formula & case & functional & remark & reaction energy per added molecule (on going from 1.95 to 2.44 per nm², negative if favourable) [eV] & reaction energy per added molecule (on going from 2.44 to 3.25 per nm², negative if favourable) [eV] \\
\hline
α-quartz SiO2(0001) with 9.7 geminal silanols per nm² & ordered monolayer of the aminosilane C15H35NOSi (O-H* + R-SiMe2(NMe2) → O-SiMe2R* + HNMe2, R = 11-hydroxyundecyl) & optB88-vdW on rev-vdW-DF2 geometries & not checked against measurements; a small difference, which magnifies errors & -1.8 & -1.0 \\